Calculated properties

Formula	Space group	System	Method	Remark	Result
Nb	Im-3m	Sb on Nb's site at the 1/2⟨111⟩ edge dislocation, Burgers vector 1/2⟨111⟩, line along ⟨112⟩, glide plane (110), one defect per 8.0 Å of line	r2SCAN on PBEsol geometries	this method missed its lab check in other metals	defect–dislocation binding energy, positive for attraction 0.00 eV
amorphous ternary oxide containing gallium and zinc in a mole ratio of 1 to 5	-	O atom (bonded to 4 Zn; 2.94 Å from the defect) at an O vacancy (charge 0; the missing O was bonded to 4 Zn; nearest metals Zn at 1.5 Å, Zn at 1.5 Å, Zn at 1.9 Å, Zn at 2.4 Å and Zn at 3.4 Å)	r²SCAN	not checked against measurements; a learned potential made the glass; with the core hole its sign may differ	initial-state oxygen 1s core-electron binding energy minus its mean value in the film without defects 0.14 eV; ΔEB(O 1s, initial state) with respect to the same site in the defect-free cell -0.01 eV
polar orthorhombic (Pca21) HfO2 with La on 3.12% of the cation sites and V on 3.12% of the cation sites	-	stress-free, one quasi-random Hf30LaVO64 cell, uniform polarization reversal with oxygen crossing the cation planes, through Pbcm	HSE06 on r2SCAN+rVV10 geometries	not checked against measurements	polarization switching barrier 182.8 meV per formula unit
gas-phase Co(acac)2···HN(CH₃)₂ reactant complex for protolysis to Co(N(CH₃)₂)(acac) + acetylacetone	-	quartet; Hacac: acetylacetone (enol), acac: acetylacetonate	PW6B95-D3(BJ)//ωB97X-D3(BJ)	not checked against measurements	enthalpy relative to the separated reactants at 298 K -51.4 kJ mol⁻¹
SiH₃-SiH₃ + H2O in water, Si-Si bond cleavage (cluster model of silicon)	-	associative pathway in pure water, 6 extra explicit H2O	ωB97M-V/C-PCM//B3LYP-D4	this method missed its lab check	G(product complex) − G(separated reactants) at 25 °C -56.7 kJ mol⁻¹
step Ir(acac)3* → Ir(acac)2* + acac* on the (211) face of iridium precovered by 1.1 acetylacetonate adsorbates per nm²	-	1.82 nm² cell, acac: acetylacetonate	harmonic transition-state theory on rev-vdW-DF2	this method missed its lab check on clean surfaces' barriers; any barrier to entering the layer is left out; DFT didn't follow the whole path; may be too fast, as any rise to the separated fragments isn't counted	log10 of the reactive uptake coefficient at 300 °C, excluding site blocking by the layer 0.0
In-Ga-Zn oxide (amorphous, 2:3:1 metal atomic ratio)	-	Ga atom (neighbours O at 1.81, 1.84, 1.87 and 1.89 Å; nearest metal Ga at 2.92 Å; 2.33 Å from the defect) at an O vacancy (charge +2; the missing O was bonded to 1 In, 2 Ga and 1 Zn; nearest metals Zn at 2.2 Å, Ga at 2.3 Å, Ga at 2.3 Å, In at 2.5 Å and Ga at 3.3 Å)	r2SCAN ΔSCF	not checked against measurements; a learned potential made the glass; includes a lasting rearrangement of the glass; without the cell's charged background, about 0.2 eV higher per unit of positive charge	gallium 2p core-level binding energy minus its mean value in the film without defects 0.81 eV
SiCl4 adsorbed on Si-terminated C54-TiSi2(111) precovered with 3.3 (Cp) per nm²	-	supercell area of 1.82 nm²	RPBE//rev-vdW-DF2	the same calculation in rev-vdW-DF2 missed its lab check on clean surfaces	adsorption energy (negative values indicate binding) 0.35 eV